Simulation summary

Q: What does one-shot HSE06 on r2SCAN+rVV10 orbitals and geometries give for a free-standing (101) film of 6 cation layers cut from tetragonal (P42/nmc) ZrO2 (indexed on a 3.6 × 3.6 × 5.2 Å cell, bare, doped with 1 Ta for Zr and 1 N for O per 45 Å² cell, dopants in the middle layers) (remark: not checked against measurements; the k-mesh can miss a band edge)?
A: The higher of the two faces' vacuum levels minus the valence band edge energy is 7.81 eV, the ionization potential (IP) at the face with the lower vacuum level is 7.71 eV, the electron affinity E_ea of the termination with the higher vacuum energy is 2.55 eV, the χ (surface with lower E_vac) is 2.45 eV and the computed energy gap (counting any surface states) is 5.3 eV.